transition-state theory on rev-vdW-DF2//r2SCAN+rVV10 gives (cyclopentadienyl)tris(dimethylamido)zirconium adsorbed on amorphous SiO2 film surface with an areal OH density of 4.1/nm² (1.45 nm² periodic slab, gas held at 10 Pa) (remark: not checked against measurements; one patch of a glass that a learned potential made; the slab has a lower form) a log10 of the equilibrium site occupancy (fraction of sites) by the intact molecule at 250 °C, neglecting reactions of -6.3. PBEsol ΔSCF on HSE06 geometries gives an O atom (bonded to 2 Si at 1.61 to 1.64 Å with an angle of 137°; 2.6 Å from the defect's centre; 5.4 Å into the amorphous SiO2 from the interface) at an O vacancy (charge 0; 4.7 Å into the amorphous SiO2 from the interface) in a stack of SiO2 on strained Si0.75Ge0.25(110) lattice-matched in plane to Si (remark: atoms' shifts narrowly missed their lab check; one small model of the interface) a ΔE_B(O 1s) relative to the same atom in the defect-free system of -0.28 eV, an initial-state contribution to the O 1s core-level shift relative to the same atom without the defect of -0.05 eV and a screening part of the defect-induced O 1s core-level shift (same atom, with vs. without the defect) of -0.23 eV.